Simulation summary

- Zr4C2AsO (R-3m): r²SCAN volume 14.5 Å³/atom
- Ba4CuPdSi6 (Fmm2): HSE volume 25.5 Å³/atom